Crystal; Space group; Case; Method; Remark; Average transverse strain [%]
GaInSc2O6; No. 146; uniaxial [11-20] strain of +1.2%; DFT (PBEsol); -; -0.401
rutile (TiO2); -; uniaxial [001] strain of +1%; DFT (PBEsol); -; -0.344
AlInMgO4; No. 160; uniaxial [0001] strain of +2.4%; DFT (PBEsol); -; -0.681
Cu2NiCo; No. 25; uniaxial [100] strain of +2%; DFT (PBE); doubtful; -0.678
Co4Hf4Si7; I4/mmm; +2% uniaxial strain along [001]; DFT (PBEsol); -; -0.365
TaSiC2; No. 156; uniaxial [11-20] strain of -3%; DFT-LDA; -; 0.669
ZrO2; No. 137; uniaxial [110] strain of -0.5%; DFT (PBE); -; 0.108
InHf2C MAX phase; No. 194; uniaxial [1-100] strain of +2.4%; DFT (PBE); -; -0.452
Bi2SbTe3; P3m1; -1.2% uniaxial strain along [1-100]; PBE+D3(BJ); -; 0.394
W2SeTe3; No. 156; uniaxial [1-100] strain of -1.5%; rev-vdW-DF2; -; 0.282
CuAu-ordered InAlAs2; No. 115; uniaxial [110] strain of +0.8%; DFT (PBEsol); -; -0.278
SnSi5C6; No. 146; uniaxial [1-100] strain of -1.5%; DFT (PBE); -; 0.231
AlInP2; No. 115; uniaxial [001] strain of +0.8%; DFT (PBEsol); -; -0.276
WS2; No. 194; uniaxial [1-100] strain of +1.5%; PBE+D3(BJ); -; -0.245
α-Ga2O3; R-3c; +1% uniaxial strain along [0001]; DFT (PBEsol); -; -0.230
Pb2SeTe; No. 99; uniaxial [001] strain of -0.5%; r2SCAN meta-GGA; -; 0.044
ZnCd2S2Se; No. 156; uniaxial [11-20] strain of +1.2%; DFT (PBE); -; -0.392
Ga4TeSe3; No. 156; uniaxial [1-100] strain of +0.75%; PBE+D3(BJ); -; -0.184
delta3-MoN; -; uniaxial [0001] strain of -1.5%; DFT (PBEsol); -; 0.479
GaAlO3; R-3; -1% uniaxial strain along [11-20]; DFT (PBE); -; 0.280
Mg2Li; No. 164; uniaxial [11-20] strain of +0.75%; DFT (PBEsol); -; -0.213
CuInO2; P3m1; +1% uniaxial strain along [0001]; DFT (PBEsol); -; -0.269
tetragonal ZrSrO3; -; uniaxial [001] strain of +0.8%; DFT (PBE); -; -0.220
Au3Pt4; No. 160; uniaxial [0001] strain of +2%; DFT-LDA; -; -0.661
AlGaP2; No. 156; uniaxial [0001] strain of -1.5%; DFT-LDA; -; 0.307
CdZn2Mg3S3Se3; No. 157; uniaxial [0001] strain of +2.4%; DFT (PBEsol); -; -0.672
berlinite (AlPO4); No. 152; uniaxial [11-20] strain of +1.5%; DFT (PBEsol); -; -0.214
RuZrSr2O6; No. 123; uniaxial [001] strain of -1.5%; DFT (PBEsol); -; 0.377
Re2PbO6; No. 166; uniaxial [0001] strain of -2.4%; DFT (PBE); -; -0.100
LiNbO3-type TaLiO3; -; uniaxial [0001] strain of -0.8%; DFT (PBEsol); -; 0.238
MgZrRuIn; P4mm; +1.5% uniaxial strain along [110]; DFT (PBEsol); -; -0.560
Sr3Ba3Cs2; No. 160; uniaxial [0001] strain of -1%; DFT (PBE); -; 0.092